r2SCAN on HSE06 geometries run on ordered Hf0.5Zr0.5O2 (Pc), Sc_Hf-V_O pair, polar orthorhombic phase, Hf and Zr in alternate (001) planes, charge +2, spin 1/2, on the O site with 2 Hf and 1 Zr at a mean 2.11 Å, about C1 symmetry, nucleus: O with 1 Hf at 2.06 Å, 1 Sc at 2.10 Å and 1 Zr at 2.20 Å, 2.72 Å from the atom with the most spin finished: net spin on the atom (in its Voronoi cell) = 0.030 electrons
DD-PBE0 on HSE06 geometries run on zircon-type HfSiO4, Co_Hf defect, charge -1, spin 2, about C2v symmetry, nucleus: Co with 6 O at 2.03 to 2.12 Å, part of the defect and with the most spin finished: net spin on the atom (in its Voronoi cell) = 3.291 electrons
r2SCAN on HSE06 geometries run on rutile TiO2 (P42/mnm), Re_Ti defect, charge 0, spin 3/2, about D2h symmetry, nucleus: Ti with 6 O at 1.93 to 1.99 Å, 3.58 Å from the atom with the most spin, mean of 4 alike finished: net spin on the atom (in its Voronoi cell) = 0.034 electrons
PBEsol on HSE06 geometries run on monoclinic HfO2 (P21/c), Sc on Hf's site next to a vacancy of O, charge +2, spin 1/2, on the O site with 3 Hf at a mean 2.08 Å, about C1 symmetry, nucleus: Hf with 6 O at 2.02 to 2.22 Å, 3.61 Å from the atom with the most spin finished: net spin on the atom (in its Voronoi cell) = -0.001 electrons
HSE run on wurtzite AlN, Sc_Al-Ti_Al pair, charge 0, spin 1/2, about Cs symmetry, nucleus: Al with 4 N at 1.88 to 1.91 Å, 3.02 Å from the atom with the most spin finished: net spin on the atom (in its Voronoi cell) = 0.007 electrons, net s spin on the atom (in its PAW sphere) = 0.003 electrons, net p spin on the atom (in its PAW sphere) = 0.002 electrons, net d spin on the atom (in its PAW sphere) = 0.002 electrons
PBEsol on HSE06 geometries run on diamond-cubic Ge (Fd-3m), Au on Ge's site, at the measured lattice, charge -2, spin 1/2, about Cs symmetry, nucleus: Ge with 4 Ge at 2.45 to 2.46 Å, 6.03 Å from the atom with the most spin, mean of 2 alike (remark: not a gapped ground state in this method; sensitive to the k-mesh) finished: net spin on the atom (in its Voronoi cell) = 0.027 electrons
PBEsol on HSE06 geometries run on beta-SiC, Au_Si defect, 3C polytype, charge +2, spin 1/2, about C3v symmetry, nucleus: Si with 4 C at 1.88 to 1.89 Å, 3.43 Å from the atom with the most spin, mean of 3 alike finished: net spin on the atom (in its Voronoi cell) = 0.000 electrons
HSE run on alpha-quartz SiO2, Al_Si-Ga_Si pair, charge -1, spin 1/2, about C1 symmetry, nucleus: Si with 4 O at 1.58 to 1.62 Å, 3.4 Å from the atom with the most spin finished: net spin on the atom (in its Voronoi cell) = 0.000 electrons
r2SCAN on HSE06 geometries run on beta-Ga2O3, C_O-Li_i pair, charge 0, spin 1/2, on the O site with 4 Ga at a mean 2.01 Å, about C1 symmetry, nucleus: Ga with 3 O at 1.82 to 1.94 Å, 1 C at 1.92 Å and 1 Li at 2.33 Å, 1.92 Å from the atom with the most spin (remark: this charge is never the stable one) finished: net spin on the atom (in its Voronoi cell) = 0.004 electrons
r2SCAN on HSE06 geometries run on monoclinic ZrO2 (P21/c), Y on Zr's site next to interstitial H, charge -1, spin 1/2, about C1 symmetry, nucleus: Zr with 7 O at 2.05 to 2.29 Å, 5.7 Å from the atom with the most spin (remark: this charge is never the stable one) finished: net spin on the atom (in its Voronoi cell) = 0.009 electrons
HSE run on cubic GaAs, W_i defect, charge +3, spin 3/2, about Td symmetry, nucleus: Ga with 4 As at 2.44 to 2.47 Å, 6.23 Å from the atom with the most spin, mean of 12 alike finished: net spin on the atom (in its Voronoi cell) = 0.001 electrons, net p spin on the atom (in its PAW sphere) = 0.001 electrons
r2SCAN on HSE06 geometries run on BN (F-43m), Si on B's site next to a vacancy of B, charge +1, spin 3/2, about Cs symmetry, nucleus: Si with 4 N at 1.65 to 1.71 Å, part of the defect, 4.03 Å from the atom with the most spin finished: net spin on the atom (in its Voronoi cell) = 0.003 electrons
HSE run on corundum (Al2O3), Co_Al defect, charge +1, spin 1/2, about C3 symmetry, nucleus: Al with 6 O at 1.84 to 1.98 Å, 2.8 Å from the atom with the most spin, mean of 3 alike finished: net spin on the atom (in its Voronoi cell) = 0.001 electrons, net s spin on the atom (in its PAW sphere) = 0.001 electrons, net p spin on the atom (in its PAW sphere) = 0.001 electrons
HSE run on diamond cubic Si (Fd-3m), As_Si-Se_Si pair, charge 0, spin 1/2, about C3v symmetry, nucleus: Si with 4 Si at 2.36 Å, 5.81 Å from the atom with the most spin, mean of 6 alike (remark: probably depends on the cell's size) finished: net spin on the atom (in its Voronoi cell) = 0.008 electrons, net s spin on the atom (in its PAW sphere) = 0.002 electrons, net p spin on the atom (in its PAW sphere) = 0.001 electrons
DD-PBE0 on HSE06 geometries run on cassiterite (SnO2), Al_Sn-N_O pair, charge -1, spin 1/2, about C2v symmetry, nucleus: Sn with 5 O at 2.07 to 2.09 Å and 1 N at 2.11 Å, 2.11 Å from the atom with the most spin, mean of 2 alike finished: net spin on the atom (in its Voronoi cell) = -0.005 electrons
PBEsol on HSE06 geometries run on zircon-type ZrSiO4, V_Si defect, charge 0, spin 1, about C1 symmetry, nucleus: Si with 4 O at 1.62 to 1.64 Å, 3.07 Å from the atom with the most spin (remark: a lower, rearranged state exists; the state is in doubt) finished: net spin on the atom (in its Voronoi cell) = 0.000 electrons
r2SCAN on HSE06 geometries run on C (Fd-3m), B on C's site next to Si on C's site, charge 0, spin 1/2, about C3v symmetry, nucleus: C with 4 C at 1.53 to 1.55 Å, 4.2 Å from the atom with the most spin, mean of 3 alike finished: net spin on the atom (in its Voronoi cell) = 0.015 electrons
PBEsol on HSE06 geometries run on sinoite (Si2N2O), F_O-P_Si pair, charge -1, spin 1/2, about C1 symmetry, nucleus: F with 1 Si at 1.59 Å, part of the defect, 3.33 Å from the atom with the most spin (remark: this charge is never the stable one) finished: net spin on the atom (in its Voronoi cell) = 0.000 electrons
DD-PBE0 on HSE06 geometries run on C-type Y2O3, F_O-F_O pair, charge +1, spin 1/2, about C1 symmetry, nucleus: Y with 6 O at 2.28 to 2.33 Å, 3.89 Å from the atom with the most spin (remark: this charge is never the stable one) finished: net spin on the atom (in its Voronoi cell) = 0.089 electrons
PBEsol on HSE06 geometries run on rutile GeO2 (P42/mnm), As_Ge-Si_Ge pair, charge 0, spin 1/2, about C2v symmetry, nucleus: Ge with 6 O at 1.87 to 1.92 Å, 2.93 Å from the atom with the most spin (remark: this charge is never the stable one) finished: net spin on the atom (in its Voronoi cell) = 0.010 electrons
DD-PBE0 on HSE06 geometries run on β-Si3N4 (P63/m), Hf on Si's site next to a vacancy of N, charge -2, spin 1/2, on the N site with 3 Si at a mean 1.74 Å, about Cs symmetry, nucleus: Si with 4 N at 1.68 to 1.76 Å, 3.06 Å from the atom with the most spin finished: net spin on the atom (in its Voronoi cell) = 0.059 electrons
PBEsol on HSE06 geometries run on indium gallium zinc oxide InGaZnO4 (P2/m), Li_Zn-Mg_Zn pair, Ga and Zn ordered in rows, charge 0, spin 1/2, about C1 symmetry, nucleus: Ga with 5 O at 1.87 to 2.11 Å, 1.91 Å from the atom with the most spin finished: net spin on the atom (in its Voronoi cell) = -0.007 electrons
PBEsol on HSE06 geometries run on zinc-blende InP (F-43m), Se_P-V_In pair, charge -1, spin 1/2, about Cs symmetry, nucleus: In with 4 P at 2.54 to 2.57 Å, 2.55 Å from the atom with the most spin, mean of 2 alike finished: net spin on the atom (in its Voronoi cell) = 0.008 electrons
HSE run on A-type La2O3, Sc_La defect, charge -1, spin 1/2, about Cs symmetry, nucleus: La with 7 O at 2.36 to 2.87 Å, 3.8 Å from the atom with the most spin, mean of 2 alike (remark: the cell is far too small for this state) finished: net spin on the atom (in its Voronoi cell) = 0.061 electrons, net p spin on the atom (in its PAW sphere) = 0.002 electrons, net d spin on the atom (in its PAW sphere) = 0.025 electrons, net f spin on the atom (in its PAW sphere) = 0.008 electrons